First-principles data

C9H8BrNO (P-1) (at 4 GPa) was studied in HSE06+D3(BJ), where its calculated smallest direct gap equals 3.929 eV.
Within LDA, B2Al5P7 (R3m) (remark: doubtful: it includes the strain energy of another functional's geometry) is found to have a formation energy of -0.35 eV/atom.
CsAgF4 (P4/mmm) (on the lattice of CsCuF4) was studied in SCAN, where its calculated bandgap equals 0.00 eV.
Within HSE06+D3(BJ), FeCoSe (P-3m1) (remark: doubtful: it includes the strain energy of another functional's geometry) is found to have a formation energy of -0.28 eV/atom.
Within GGA-PBEsol, Ca2GaTe4 (P21/m) (on the lattice of Ba2GaTe4) is found to have a DOS within ~0.4 eV of EF of 0.102 states/eV per atom.
Mg2TeO5 (Cmcm) was studied in WC (remark: doubtful: it includes the strain energy of another functional's geometry), where its formation energy equals -1.87 eV/atom.
Within PET-MAD-S 1.6 (machine-learned potential), Fr4CdP2 (R-3m) is found to have a wavenumber of the lowest-lying optical phonon at the Brillouin zone centre (negative if imaginary) of 23.76 cm⁻¹.
BaSnZr2O6 (Amm2) was studied in GGA-PBEsol, where its formation energy equals -2.97 eV/atom.
Zn3InBiSe6 (R3) was studied in GGA-PBEsol, where its calculated bandgap equals 1.13 eV.
Within rMS-RPBEl, Ti (P6/mmm) is found to have a mean magnitude of the group velocity on the Fermi surface of 2.103 10⁵ m/s.
NaUO4 (R-3m) (+2.4% biaxial strain in the (0001) plane) was studied in GGA-PBEsol (remark: without LO-TO splitting), where its top zone-centre optical mode equals 752 cm⁻¹.
Within SevenNet-l3i5 (machine-learned potential), ZrTa3 (Fm-3m) is found to have a formation energy of 0.13 eV/atom.
Within r2SCAN+SOC, PbCdSnS3 (P3m1) (remark: doubtful: it includes the strain energy of another functional's geometry) is found to have a formation energy of -0.55 eV/atom.
FePt2Mn6 (C2/m) (on the lattice of FePt2Ni6) was studied in HSE, where its DOS within ~0.2 eV of EF equals 0.345 states/eV per atom, its spin polarization around the Fermi energy equals -37.07 % and its maximum atom-resolved spin moment equals 3.903 μ_B.
PdAuAg2In6 (P2) (on the lattice of PdAuAg2Sn6) was studied in GGA-PBEsol, where its DOS within ~0.2 eV of EF equals 0.397 states/eV per atom.
Within LDA, InAl2Sb3 (Imm2) (+0.75% shear strain between [010] and [100]) (remark: without LO-TO splitting) is found to have a top zone-centre optical mode of 316 cm⁻¹.